## CrPdPt3 (space group Cm, no. 8)
r²SCAN results
Hill-averaged Poisson ratio: 0.359
polycrystalline longitudinal sound velocity: 4.305 km s⁻¹
S-wave velocity of the polycrystalline material: 2.018 km s⁻¹
Debye characteristic temperature from elastic data: 274.5 K